{"formula": "ordered Mg0.25Hg0.5Zn0.25Te", "sg": "P-4m2, no. 115", "xc": "HISS+SOC", "calculated band gap E_g [eV]": 1.2}
{"formula": "LiS8", "sg": "P-1, no. 2", "case": "at 1.5 GPa", "xc": "HSE06+D3(BJ)", "calculated band gap E_g [eV]": 0.0}
{"formula": "Pd7In", "sg": "I4/mmm, no. 139", "case": "+1% [100] uniaxial strain", "xc": "r2SCAN", "remark": "without LO-TO splitting", "highest phonon wavenumber at q = 0 (without LO–TO splitting) [cm^-1]": 208}
{"formula": "ordered MgSe0.4Te0.6", "sg": "I-4m2, no. 119", "xc": "PET-OMAD-S (machine-learned potential)", "bulk modulus [GPa]": 39}
{"formula": "IGZO", "sg": "R3m, no. 160", "case": "(0001) in-plane biaxial strain of -1%", "xc": "PBEsol on HSE06 bands + spin-orbit coupling", "μ_n (directional avg., T = 300 K) [cm² V⁻¹ s⁻¹]": 332.0, "electron mobility (strain-plane average, 300 K) [cm² V⁻¹ s⁻¹]": 347.6, "μ_n (300 K, normal to strain plane) [cm² V⁻¹ s⁻¹]": 300.7, "experiment": "InGaZnO4 (amorphous): electron mobility = 15 cm²/(V s) (Hall mobility, high-quality film, as deposited, 3-5e19 carriers per cm3)"}
{"formula": "hcp Ir", "sg": "P63/mmc", "xc": "OFR2", "density of electronic states g(E) within roughly 0.4 eV on either side of the Fermi level [states/eV per atom]": 1.212}
{"formula": "VPdGa", "sg": "P-62m, no. 189", "xc": "LDA", "remark": "doubtful: it includes the strain energy of another functional's geometry", "formation energy [eV/atom]": -0.2}
{"formula": "Ba2CuZn", "sg": "R3m", "case": "at 1.5 GPa", "xc": "PBEsol", "frequency of the lowest Γ-point optical mode (negative values denote imaginary frequencies) [cm^-1]": 50.73}